We ran r2SCAN on Sr$_2$PtSn [P2$_1$/m] and found that its abs. cross section per particle volume (small sphere in water, 400–700 nm) is 21 μm²/μm³ and its abs. cross section per particle volume (small sphere in water, 700–1350 nm) is 5.6 μm²/μm³.
We ran r2SCAN on ZrNiPdAl [P$\bar{3}$m1] and found that its mean atoms-in-molecules (AIM) basin volume for Zr is 13.9 Å³, its mean atoms-in-molecules (AIM) basin volume for Ni is 18.3 Å³, its mean atoms-in-molecules (AIM) basin volume for Pd is 22.6 Å³ and its mean atoms-in-molecules (AIM) basin volume for Al is 8.4 Å³.
We ran r2SCAN on ScNi$_2$Ir [P4/mmm] and found that its scandium site moment is -0.08 Bohr magnetons, its nickel site moment is 0.50 Bohr magnetons and its iridium site moment is 0.20 Bohr magnetons.
When VRuAs [F$\bar{4}$3m] is calculated with r2SCAN, the band gap pressure coefficient is -5.0 meV/GPa, the calculated change in band gap per unit volumetric strain is 0.99 eV, the calculated dE_g^dir/d ln V is -0.96 eV and the bulk modulus B is 198 GPa.
We ran r2SCAN on TiNi2Si3 [I4/mmm] and found that its plasma frequency ω$_p$ is 3.23 eV, its r.m.s. Fermi speed is 3.67 ×10⁵ m/s, its bulk resistivity × electron mean free path is 18.6 ×10⁻¹⁶ Ω m², its ω$_p$,min is 1.98 eV, its maximum Drude plasma frequency is 3.70 eV and its resistivity–mean free path product along the best axis is 14.2 ×10⁻¹⁶ Ω m².
We ran r2SCAN+U shifted to the HSE06 gap on BiFePaO$_5$ [C2/c] and found that its long-wavelength refractive index is 2.34, its ε$_∞$ is 5.47, its index of refraction n for 589 nm light is 2.48, its long-wavelength refractive-index anisotropy is 0.229, its birefringence at 589 nm is 0.289 and its photon energy hν at the 1 per micron onset of direct absorption is 2.53 eV.
When ZnGaCr4S8 [F-43m] is calculated with r2SCAN, the zz component of the Zn electric-field-gradient tensor in its principal axis system is 0.00 ×10²¹ V/m², the zz component of the Ga electric-field-gradient tensor in its principal axis system is 0.00 ×10²¹ V/m², the zz component of the Cr electric-field-gradient tensor in its principal axis system is -0.89 ×10²¹ V/m², the electric field gradient asymmetry η at the chromium nucleus is 0.00, the absolute value of the nuclear quadrupole coupling constant of chromium is 3.21 MHz and the highest-frequency Cr NQR line is 1.61 MHz.
When La$_2$IrPt$_3$Sn$_4$ [P$\bar{4}$m2] is calculated with r2SCAN, the formation energy per atom is -0.89 eV/atom.
When CsRa$_2$Ni$_2$F$_9$ [R3m] is calculated with r2SCAN+U, the effective mass of electrons in the (001) plane is 8.6 m_e.
When Sc$_2$CBi [R$\bar{3}$m] is calculated with r2SCAN, the CIELAB lightness is 76, the a* is -1, the color parameter b* is 1 and the C* value in CIELAB color space is 1.
When BiCuSF2 [Cmcm] is calculated with r2SCAN shifted to the HSE06 gap, the photon energy hν at the 1 per micron onset of direct absorption is 3.11 eV, the calculated energy difference ΔE (absorption onset minus band gap) is 0.28 eV, the photon energy hν at the 10 per micron onset of direct absorption is 3.60 eV, the α at 589 nm (direct transitions only) is 0.00 per μm and the ideal solar cell efficiency η (thickness L = 0.5 μm, direct absorption) is 3.0 %.
We ran r2SCAN on LaIr$_2$O$_6$ [P$\bar{3}$1m] and found that its absolute value of the nuclear quadrupole coupling constant of oxygen is 3.90 MHz and its highest-frequency O NQR line is 1.05 MHz.